Rb₄N₂Cl₃ in C2/c; r2SCAN+rVV10; E_f -1.55 eV atom⁻¹